Calculated properties

Crystal	Symmetry	System	Theory	Remark	Result
Bi substituting for Au at the Σ7 (321)[-111] symmetric tilt grain boundary in fcc Au	-	one Bi atom per 0.32 nm² of boundary, pulled along its normal at 0 K with the lateral lattice held, 44-site bicrystal 5.1 Å across at its narrowest with boundaries 12 Å apart, strain counted from the clean bicrystal's length, tension positive	r²SCAN	-	σn at ε = 0% -3.9 GPa; σn at ε = 3% 1.1 GPa; σn at ε = 6% 4.6 GPa; σn at ε = 9% 6.6 GPa; σn at ε = 9.75% 6.9 GPa; σn at ε = 10.5% 6.2 GPa
InP	F-43m	Ni_i at the 90° In-core Shockley partial, Burgers vector 1/6⟨112⟩, line along ⟨110⟩, glide plane (111), core structure: glide set, with the double-period reconstruction, one defect per 16.7 Å of line	r²SCAN	this method missed its lab check in Si; the clean core has a lower form, which was corrected for	defect–dislocation binding energy for q = 0, positive for attraction 0.62 eV
monoclinic ZrO2	P21/c	Cl on O's site next to Sr on Zr's site, charge +4, at a 3-fold site of O, C1 symmetry	RPBE at r2SCAN's lattice	-	average Cl–O bond length over 2 bonds to the defect Cl 1.713 Å
F–Si(100)(2×1) with one Si–F bond per dimer atom	-	surface F atom (bonded to Si of the adsorbate; 0.1 Å above the adsorbate-free surface's top heavy atom) beside reacted Si2H6 (split into H4Si (with no bond to the surface) and FH2Si (with F from the slab, on Si)), areal coverage of 0.85 per square nanometer	r2SCAN ΔSCF on r2SCAN+rVV10 geometries	its lab check passed, but had no case like this; other products may be lower	binding energy Eb of the fluorine 1s level with respect to the vacuum level of the surface without adsorbates (calibrated to one measured line) 691.91 eV